Computed values

H2 on hydroxylated wz-ZnO(0001) with 5.6 nm⁻² bridging OH, undissociated, 0.92 molecules/nm² by r2SCAN+rVV10 (remark: the slab has an unscreened polarization field) -> deformation energy of the surface 0.00 eV, distortion energy of the adsorbate, E_dist,ads 0.00 eV, E_int between the deformed adsorbate and surface -0.10 eV, change in nonlocal dispersion energy on adsorption -0.05 eV, adsorption-induced change in zero-point energy 0.05 eV, harmonic wavenumber of the highest-frequency adsorbate mode 4325 cm⁻¹
α-cristobalite SiO2(101) with 4.9 single silanols per nm², C atom (in C2H8NOSi; bonded to 3 H and N; one of 2 alike) of the adsorbed product of the step O-SiH(NMe2)2* + H2O → O-SiH(NMe2)(OH)* + HNMe2 (earlier: SiH(NMe2)3 binds at O-H and loses NMe2 as HNMe2), coverage 0.61 per nm² by r2SCAN ΔSCF on r2SCAN+rVV10 geometries (remark: its lab check passed, but had no case like this; the product may have lower forms) -> C 1s XPS binding energy referred to the vacuum level of the surface before adsorption and calibrated to a single measured peak 291.29 eV
NiAl(110) with 4.3 Cl per nm² on the terrace, etch step *AlCl + *Cl → AlCl2(g) (the Al is an adatom, and takes Cl from the terrace), 0.92 nm² surface cell by r2SCAN+rVV10 (remark: not checked against measurements; a higher saddle may lie on the way; the open-shell product is less sure) -> overall barrier including desorption (largest rise from any state to a later one) 3.38 eV
CHCl2 + F⁻ channel of DEA to gaseous CHFCl2 by CCSD(T)//ωB97X-D3(BJ) (remark: not checked against measurements) -> minimum energy thermochemically required for the reaction at 0 K 1.28 eV